Computed values

compound  symmetry  method  result
chalcopyrite magnesium silicon phosphide  -  PET-OMat-S+D3(BJ) (machine-learned potential)  B0 76 GPa
La1 Rh2 Ti2  I4/mmm  r2SCAN  a-axis lattice constant 4.302 angstrom; lattice constant c 10.77 angstrom